Calculated properties

transition-state theory on optB88-vdW//r2SCAN+rVV10 (no better than guessing on published processes) predicts that the initial uptake of MoCl5 after the inhibitor N,N-dimethylaniline (100 Pa; a full layer wherever it stays) on bare W(110) versus amorphous Si3N4 with 4.3 NH2 and 4.3 NH per nm² (precursor at 10 Pa) (remark: r2SCAN+rVV10 missed its lab check on sticking probabilities; first steps on ideal surfaces, not a film's selectivity; one patch of a glass that a learned potential made; the slab has a lower form; this approach missed its lab check on selectivity; uptake on Si3N4 may be too high; uptake on W(110) may be too high) has a log10 of the uptake rate on W(110) over that on Si3N4 (250 °C) of 0.0 and a log10 of the uptake rate on W(110) over that on Si3N4 (400 °C) of 0.0.